Simulation summary

Compound; Case; Functional; Remark; Result
α-cristobalite SiO2(101) with 4.9 single silanols per nm²; "band of the Si-O stretch of O bonded to Mo and Si (mixed with the bend of OH bonded to Si; one mode per cell) at the reacting site before the step O-Mo(NMe2)3* → O-MoH(NMe2)2* + MeN=CH2 (earlier: Mo(NMe2)4 binds at O-H and loses NMe2 as HNMe2), 1.6 nm² cell"; r2SCAN+rVV10; -; "average length of the bonds undergoing the stretching vibration 1.597 Å; Cartesian spring constant between the bonded atoms along the internuclear axis 27.3 eV/Å²; relative contribution of the named vibration to the band 39 %"
amorphous InGaZnO4 with 6.9 OH per nm²; band of the Zr-O stretch of O bonded to two Zn and Zr (one mode per cell) at the reacting site before the step O-ZrCl3* + H2O → O-ZrCl2(OH)* + HCl (earlier: ZrCl4 binds at O-H and loses Cl as HCl), 1.2 nm² cell; DFT-PBEsol; "one small patch, and a learned potential made the glass; other bonds also changed, which the equation doesn't show"; average length of the bonds undergoing the stretching vibration 1.932 Å